Computed values

amorphous Ga-Zn oxide (Ga:Zn = 5:1), Ga atom (bonded to 4 O; 3.67 Å from the defect) at interstitial H (charge +1; as a hydroxyl; nearest metals Ga at 2.4 Å, Zn at 2.5 Å, Zn at 2.5 Å, Ga at 2.6 Å and Ga at 2.8 Å) | r2SCAN (remark: not checked against measurements; a learned potential made the glass; without the cell's charged background, about 0.2 eV higher per unit of positive charge; with the core hole its sign may differ) | initial-state Ga 1s core-level binding energy shift relative to the Ga average in the defect-free film: 0.34 eV | ΔE$_B$(Ga 1s, initial state) with respect to the same site in the defect-free cell: 0.09 eV